Calculated properties

Cd5OSe4 [I-4m2] by r2SCAN -> bulk modulus 59 GPa
hafnium cobalt sulfide Hf6CoS2 [P-62m] by PET-OMat-S (machine-learned potential) -> bulk modulus 131 GPa
MoNbS4 [Pmmn], on the lattice of MoReS4 by r²SCAN+D3(BJ) -> bulk modulus 66 GPa
L11 PtCu by LDA -> bulk modulus 254 GPa
lithium monouranate [Cmmm] by PBEsol -> bulk modulus 51 GPa
PdCuGa2 intermetallic [P4/mmm] by HSE06 -> bulk modulus 123 GPa
Y2TaP3O [Immm] by SevenNet-0 (machine-learned potential) -> bulk modulus 107 GPa
Hf5Pt4Au intermetallic [P4/mmm], cell parameters taken from Ti5Pt4Au by r2SCAN -> bulk modulus 321 GPa
TaVN2 [P-3m1] by MACE-MPA-0 (machine-learned potential) -> bulk modulus 312 GPa
TiZnGa2 intermetallic [P4/mmm] by r2SCAN -> bulk modulus 117 GPa
BaCa2Pb [Cmcm] by AM05 -> bulk modulus 23 GPa
NiAs-type niobium(II) sulfide by PET-OMat-S (machine-learned potential) -> bulk modulus 172 GPa